Q: What does DFT (LDA) give for the neutral nitrogen vacancy (VN) (site 2 of 2) in a sheet of Ti$_{2}$N$_{2}$FBr (24-atom host supercell, chemical potentials taken from the elemental phases) (remark: doubtful: it includes the strain energy of another functional's geometry)?
A: The E$_{form}$ is 2.70 eV.

Q: What does DFT (LDA) give for the neutral titanium vacancy (VTi) in TiPBr (P3m1) (27-atom host supercell, chemical potentials taken from the elemental phases) (remark: doubtful: it includes the strain energy of another functional's geometry)?
A: The E$_{form}$ is 3.92 eV.